Simulation summary

Formula & Symmetry & System & Method & Isotropic average of the lattice thermal conductivity tensor at 900 K (Boltzmann transport, r2SCAN meta-GGA) [W/(m K)] & Smallest eigenvalue of the κ_L tensor at 900 K (r2SCAN-BTE) [W/(m K)] & r2SCAN Boltzmann-transport lattice thermal conductivity anisotropy (highest/lowest direction) at 900 K & Mean relative spectral width of the phonon modes at 900 K from Boltzmann transport theory at the r²SCAN level [%] \\
\hline
chalcopyrite BeSiAs2 & I-42d & temperature: 900 & Boltzmann equation in r2SCAN+rVV10 & 29.74 & 29.48 & 1.03 & 1.21 \\